Computed values

HSE06-D3(BJ)//r2SCAN+rVV10 predicts that the reaction O-WF5* + BEt3 → O-WEtF4* + BEt2F (ligand swap with a co-reactant; following O-H* + WF6 → O-WF5* + HF; the grafted W is bonded to one O of the surface) on α-cristobalite SiO2(101) terminated by 4.9 non-geminal single silanol groups per nm² (cell cross-section 1.63 nm² parallel to the surface) (remark: not checked against measurements) has a reactant adsorption energy (negative if bound) of -0.59 eV, a reaction energy with both reactants and products at infinite separation of 0.01 eV, an energy of reaction from isolated reactants to isolated products, at the best site identified of -0.10 eV, a ΔE_rxn from the separated reactants to the adsorbed products, prior to desorption of -0.37 eV and a desorption energy E_des (gaseous product) of 0.38 eV.

ωB97X-D3(BJ) predicts that gaseous BHI2 (name: diiodoborane) has a harmonic vibrational wavenumber (mode 1 of 6, in increasing order) of 122 cm⁻¹, a harmonic vibrational wavenumber (mode 2 of 6, in increasing order) of 524 cm⁻¹, a harmonic vibrational wavenumber (mode 3 of 6, in increasing order) of 690 cm⁻¹, a harmonic vibrational wavenumber (mode 4 of 6, in increasing order) of 724 cm⁻¹, a harmonic vibrational wavenumber (mode 5 of 6, in increasing order) of 1006 cm⁻¹ and a harmonic vibrational wavenumber (mode 6 of 6, in increasing order) of 2722 cm⁻¹.

rev-vdW-DF2//r2SCAN+rVV10 gives the reaction OH(surface) + HF(g) → F(surface) + H2O(g) on β-Si3N4(0001) terminated by 6.0 OH and 6.0 NH per nm², after substitution of 0.7 OH per nm² by F (simulation cell with a 1.50 nm² cross-section parallel to the surface) (remark: not checked against measurements; the starting surface has a lower form) a ΔE_r averaged over coverage from 0 to this value of -0.30 eV.

CCSD(T)//ωB97X-D3(BJ) gives gaseous RhOCl (name: chlorooxorhodium) (remark: not checked against measurements) an ionisation energy (vertical) of 10.05 eV, an adiabatic electron affinity of 2.94 eV and an anion vertical detachment energy of 3.16 eV.